| Compound | Symmetry | Method | Colour CIELAB (L*) | Colour CIELAB (a*) | Colour CIELAB (b*) | Colour CIELAB (C*) |
|---|---|---|---|---|---|---|
| Ru2LaCaSi4 | Pm | r2SCAN meta-GGA | 71 | 0.00 | 0.00 | 0.00 |